Computed values

We ran r2SCAN on Sr3LaAl3TaO12 (Amm2) (remark: has imaginary modes) and found that its phonon ω_min (imaginary modes negative) is -88 cm⁻¹.
When LaNb4O6 (P4/mmm) is calculated with r2SCAN (remark: has imaginary modes), the phonon ω_min (imaginary modes negative) is -104 cm⁻¹.
We ran r²SCAN+U on Sr2ScWO6 (P-1) (remark: has imaginary modes) and found that its phonon ω_min (imaginary modes negative) is -28 cm⁻¹ and its high-frequency edge of the phonon DOS is 836 cm⁻¹.
When RbSn2Br5 (I4/mcm) is calculated with r²SCAN+rVV10 (remark: has imaginary modes), the phonon ω_min (imaginary modes negative) is -18 cm⁻¹, the high-frequency edge of the phonon DOS is 188 cm⁻¹ and the frequency of the highest longitudinal optical (LO) mode at the Γ point is 188 cm⁻¹.